{"compound": "Nb₃TaB₄", "space_group": "Pm3̄m", "method": "RPA@r2SCAN", "ΔE_mix vs. Fm3̄m TaB and Fm3̄m NbB [meV atom⁻¹]": -5.512}